Simulation summary

r2SCAN meta-GGA run on CaRuO4 (space group P-1) finished: formation energy = -1.81 eV per atom
r2SCAN+U run on CdCo2F6 (space group P-31m), at a temperature of 300 K finished: median free path (heat carriers) = 24 nm, median speed (heat carriers) = 2.3 km/s, median lifetime (heat carriers) = 8.6 ps
HSE06 with spin–orbit coupling run on Ag3VSeS3 (space group R3m), p-type transport finished: Seebeck coefficient at 600 K (doping 1e+18 per cm³) = 668 μV/K, Seebeck coefficient at 600 K (doping 1e+19 per cm³) = 470 μV/K, Seebeck coefficient at 600 K (doping 1e+20 per cm³) = 279 μV/K, Seebeck coefficient at 600 K (doping 1e+21 per cm³) = 115 μV/K
r2SCAN+U run on α-cobalt sulfate finished: mean on site force constant (Co) = 163 N/m, mean on site force constant (S) = 1215 N/m, mean on site force constant (O) = 368 N/m
r2SCAN meta-GGA run on bismuth niobate (space group Cmc2_1) finished: powder d = 10.3 pm/V, largest d with pump and harmonic polarised alike = 18.0 pm/V, Miller ratio = 0.087 pm/V
HSE06 with spin–orbit coupling run on MgSeO3 (space group Pnma), electrons finished: highest power factor over relaxation time (300 K) = 13 ×10¹⁰ W/(m K² s), highest power factor over relaxation time (600 K) = 31 ×10¹⁰ W/(m K² s), highest power factor over relaxation time (900 K) = 45 ×10¹⁰ W/(m K² s)
r2SCAN+U run on In2V2O7 (space group Cm) (remark: has imaginary modes) finished: most imaginary phonon frequency = -77 cm-1, highest phonon frequency = 827 cm-1, highest longitudinal phonon frequency at gamma = 796 cm-1
r2SCAN+rVV10 run on Sr4SiP4 (space group P4_2/nmc) finished: rms displacement along one axis at 0 K (Sr) = 0.044 Å, rms displacement along one axis at 0 K (Si) = 0.048 Å, rms displacement along one axis at 0 K (P) = 0.053 Å